Simulation summary

Within DD-r²SCANH with spin-orbit coupling, Ba2ZnS3 (Pnma, no. 62) is found to have a DD-r²SCANH Eg(min. direct) − Eg(fundamental) of 0.00 eV.
A neutral Zn vacancy in ZnWN2 (P63/mmc) (Zn-rich) was studied in r2SCAN, where its formation energy equals -1.1 eV.
A neutral O monovacancy (V_O) in double perovskite NiMnSc2O6 was studied in r²SCAN+U, where its vacancy-induced change in total magnetic moment equals 2 Bohr magnetons.
Within the study of a defect (r²SCAN+rVV10, against HSE06's band edges), the H interstitial (H_i) in stannite-type Cu2CdSnTe4 is found to have a mid-gap defect formation energy in the most favourable chemical-potential limit of 1.72 eV.
wurtz-stannite Cu2ZnSiS4 was studied in r2SCAN, where its ionisation energy of a hydrogen-like donor equals 49.4 meV, its effective donor Bohr radius aD equals 16.6 angstrom and its total (electronic + ionic) dielectric constant ε0 for screening of a point charge equals 8.8.
Within r2SCAN, NaAg7(P2O7)4 (C2, no. 5) is found to have a largest site-resolved magnetic moment of 0.44 Bohr magnetons and a magnetization of 0.00 T.
Sr3Ag2Ge3 (Cmcm) was studied in r2SCAN, where its density equals 5.50 g/cm^3, its energy relative to competing phases equals 28 meV per atom, its E_coh equals 3.38 eV/atom and its D(EF) equals 0.45 per eV per atom.
Within r2SCAN, Ti3W13 (Pm-3m, no. 221) is found to have an elastic shear modulus of 110 GPa and a Young's modulus E of 291 GPa.